DFT results

We ran LAK + Boltzmann transport with a constant mean free path on hexagonal Zr2Ni12P7 (space group P-6, no. 174) (r2SCAN lattice parameters and atomic positions) (remark: the same calculation in r2SCAN missed its lab check; the mean Hall coefficient's sign depends on the scattering that is assumed; so anisotropic that a polycrystal's value can lie far from the mean) and found that its ordinary Hall coefficient R0 at 295 K in a weak field parallel to a (negative for electron-like carriers) is 3.87 ×10⁻¹⁰ m³/C, its low-field ordinary RH (295 K, H ∥ c) is -15.0 ×10⁻¹⁰ m³/C and its ordinary RH at 295 K (low-field limit, directional average, negative if electron-like) is -2.43 ×10⁻¹⁰ m³/C.

When monoclinic Ca5Au4 (space group P21/c, no. 14) (crystal structure from r2SCAN, cell edges c, a, b in order of increasing length) is calculated with LAK + Boltzmann transport with a constant mean free path (remark: the same calculation in r2SCAN missed its lab check), the ordinary RH at 295 K (low-field limit, directional average, negative if electron-like) is -2.21 ×10⁻¹⁰ m³/C.